DFT results

the gas-phase abstraction ScCl3 + CH3 → ScCl2 + CH3Cl
functional: r2SCAN-D4//ωB97X-D3(BJ)
remark: the same calculation in ωB97M-V missed its lab check on activation energies; the saddle lies below the separated products
H(TS) − H(separated reactants) at 298 K on the doublet (S = 1/2) surface: 73.5 kJ/mol

homogeneous gas-phase protolytic reaction between WO₂Cl₂ and N₂H₄ producing WO₂(NH₂NH)Cl and HCl
functional: CCSD(T)//ωB97X-D3(BJ)
remark: the same calculation in ωB97M-V missed its lab check on activation energies; its basis overbinds saddles with such heavy atoms, so the barrier is probably too low
enthalpy of activation at 298 K (singlet pathway, from separated reactants): 7.8 kJ/mol